rhombohedral HgInPSe [R3m, #160]
functional: r2SCAN+rVV10
modulus of elasticity in shear: 23 GPa
Young's modulus of elasticity: 61 GPa

orthorhombic Li2TiTeO6 [Pnn2, #34]
functional: r2SCAN
modulus of elasticity in shear: 62 GPa
Young's modulus of elasticity: 156 GPa